Simulation summary

Formula, Case, Method, Remark, Result
w-aluminum nitride, "defect pair of germanium at the aluminum position and lithium at the aluminum position, charge -1, atom: Li with 4 N at 2.01 to 2.06 Å, part of the defect", PBEsol ΔSCF on r²SCAN geometries, "such values missed their lab check, which had only other elements", Li 1s binding energy minus that of lithium substituting for aluminum in charge state -2 0.54 eV
zincblende gallium arsenide, "defect pair of a gallium-on-arsenic antisite defect and the lithium interstitial, charge -1, atom: Li with 7 Ga at 2.43 to 2.94 Å and 3 As at 2.56 Å, part of the defect", HSE06 ΔSCF on r²SCAN geometries, "such values missed their lab check, which had only other elements; one k-point can split like atoms by about 0.3 eV", Li 1s binding energy minus that of lithium substituting for gallium in charge state -2 2.21 eV